{"compound": "RbVH2P2O6", "space_group": "Cmc21, No. 36", "system": "at T = 300 K", "method": "r²SCAN+U", "frequency below which heat is carried in 100 nm grains (50%) [cm-1]": 68, "frequency below which heat is carried in 100 nm grains (90%) [cm-1]": 199}
{"compound": "Ti2Ba5N6", "space_group": "P-1, No. 2", "method": "r²SCAN with spin–orbit coupling", "undoped Seebeck coefficient with scattering by density of states (900 K) [μV/K]": -1003}
{"compound": "CaBi2ZrO6", "space_group": "R3", "system": "electrons", "method": "r²SCAN with spin–orbit coupling", "highest power factor over relaxation time (300 K) [×10¹⁰ W/(m K² s)]": 10, "highest power factor over relaxation time (600 K) [×10¹⁰ W/(m K² s)]": 19, "highest power factor over relaxation time (900 K) [×10¹⁰ W/(m K² s)]": 24}
{"compound": "AgHgAsS3", "space_group": "Cc", "method": "r²SCAN with spin–orbit coupling", "undoped carriers of each sign (900 K) [per cm³]": 1.7e+16}
{"compound": "Ge3AsP2", "space_group": "C2/m", "system": "electrons", "method": "r²SCAN with spin–orbit coupling", "remark": "The undoped crystal's own electrons and holes change the coefficient by 10 μV/K or more up to 10¹⁹ per cm³ at 900 K, and the second set's often at heavier doping and lower temperature too. Those values hang on the gap, and on giving electrons and holes the same relaxation time. r2SCAN usually makes a gap too narrow. HSE06 gives these bands a gap of 1.07 eV", "Seebeck coefficient at 300 K (doping 1e+18 per cm³) [μV/K]": -470, "Seebeck coefficient at 300 K (doping 1e+19 per cm³) [μV/K]": -278, "Seebeck coefficient at 300 K (doping 1e+20 per cm³) [μV/K]": -135, "Seebeck coefficient at 300 K (doping 1e+21 per cm³) [μV/K]": -68}
{"compound": "Ni2In-type calcium difluoride", "system": "free carriers (electrons)", "method": "HSE06 with spin–orbit coupling", "Seebeck coefficient at 900 K (doping 1e+18 per cm³) [μV/K]": -576, "Seebeck coefficient at 900 K (doping 1e+19 per cm³) [μV/K]": -379, "Seebeck coefficient at 900 K (doping 1e+20 per cm³) [μV/K]": -191}
{"compound": "FeOTe", "space_group": "Pmma, No. 51", "method": "r²SCAN+rVV10", "states at Fermi level with spin-orbit coupling [per eV per atom]": 0.58}
{"compound": "o-MgB12C2", "system": "free carriers (electrons)", "method": "HSE06 with spin–orbit coupling", "highest power factor over relaxation time (300 K) [×10¹⁰ W/(m K² s)]": 16, "highest power factor over relaxation time (600 K) [×10¹⁰ W/(m K² s)]": 36, "highest power factor over relaxation time (900 K) [×10¹⁰ W/(m K² s)]": 55}
{"compound": "CoSb2F8", "space_group": "C2/m, No. 12", "method": "r²SCAN+U+rVV10", "remark": "has imaginary modes; without LO-TO splitting", "highest zone-center phonon frequency [cm-1]": 587}
{"compound": "KAuTe", "space_group": "P63/mmc", "system": "holes", "method": "r²SCAN with spin–orbit coupling", "remark": "The undoped crystal's own electrons and holes change the coefficient by 10 μV/K or more up to 10²⁰ per cm³ at 300 K, up to 10²⁰ at 600 K and up to 10²⁰ at 900 K, and the second set's often at heavier doping and lower temperature too. Those values, of which some even have their sign reversed, hang on the overlap, and on giving electrons and holes the same relaxation time. r2SCAN can close a real gap", "Seebeck coefficient at 600 K (doping 1e+18 per cm³) [μV/K]": -63, "Seebeck coefficient at 600 K (doping 1e+19 per cm³) [μV/K]": -53, "Seebeck coefficient at 600 K (doping 1e+20 per cm³) [μV/K]": 61, "Seebeck coefficient at 600 K (doping 1e+21 per cm³) [μV/K]": 56}
{"compound": "double perovskite bismuth nickel manganese oxide", "space_group": "P21/c, No. 14", "method": "r²SCAN+U", "remark": "without LO-TO splitting", "highest zone-center phonon frequency [cm-1]": 609}
{"compound": "Zn3(BO3)(PO4)", "space_group": "Cm", "method": "r²SCAN", "computed band gap [eV]": 3.95}